r2SCAN+rVV10 predicts that a surface Hf atom (bonded to 6 O, and to Cl of the adsorbate; 1.4 Å below the adsorbate-free surface's top heavy atom; one of 4 alike) beside intact adsorbed HfCl4 on bare m-HfO₂(1̄11) surface (coverage 0.76 per nm²) (remark: partly dissociated, with a bond stretched by over 18%) has a minimum bond distance r_min(Hf–O) of 2.08 angstrom, a longest Hf–O bond length of 2.17 angstrom and a Hf–Cl bond length to the adsorbate of 2.73 angstrom.